Calculated properties

compound	space group	method	bulk elastic modulus [GPa]
lithium strontium iron nitride (LiSr$_2$FeN$_2$)	P4$_2$/mnm, no. 136	r²SCAN	65